Simulation summary

Task: estimate the r²SCAN result for triclinic CrZr15O32 (P1, triclinic) (remark: the magnetic order is undecided).
Answer: largest atomic moment 1.80 μB, magnetisation 0.04 T and lead of parallel spins over the best other order 0.0 meV per magnetic atom

Task: estimate the r²SCAN result for orthorhombic NaNdTi2O6 (Pmc2_1, orthorhombic) (remark: 4f levels left out).
Answer: calculated band gap 3.05 eV

Q: What does r²SCAN give for a (121)-oriented orthorhombic HfVIr surface (Imma, orthorhombic)?
A: The surface energy is 2.72 J/m2.

Task: estimate the r²SCAN result for the (101) surface of BaMn2O3 (Immm).
Answer: surface energy 0.98 J/m2